1. bilayer of α-In2Se3-type In2S3 (fourfold side up) on α-In2Se3-type In2S3 (fourfold side down) in AbBcA AcBbA stacking, under 8 GPa of vertical compressive stress, atomic planes lettered upward, capitals mark anions: optB86b-vdW (remark: not checked against measurements; a layer's own planes slip at some shifts, so it may keep its form only by symmetry) energy (enthalpy) relative to AbBcA BaCcB stacking 604.14 meV per unit cell, interlayer spacing between the facing atomic planes 3.045 Å